tetragonal La2Mg2GeO7 (P-42_1m, No. 113)
functional: HSE06
calculated minimum vertical gap between the valence and conduction bands: 5.39 eV
calculated electronic band gap E_g with SOC included: 5.35 eV

LiTlTe (P4/nmm)
functional: HSE06
calculated minimum vertical gap between the valence and conduction bands: 1.97 eV
calculated electronic band gap E_g with SOC included: 1.19 eV